Calculated properties

[r2SCAN molecular dynamics] hydroxylated monoclinic HfO2(-111), with 2.3 terminal OH and 2.3 bridging OH per nm², after adding 3.1 HF per nm², one impact of a neutral 25 eV Ar atom, incident along the normal, on a line that passes 0.31 Å from Hf 2.1 Å below the top and 1.68 Å from O 1.6 Å below the top, slab at 0 K (remark: one trajectory, not a mean): largest kinetic energy acquired by a recoiling Hf atom of the target = 9.67 eV, largest kinetic energy acquired by a recoiling H atom of the target = 0.12 eV, largest kinetic energy acquired by a recoiling F atom of the target = 0.08 eV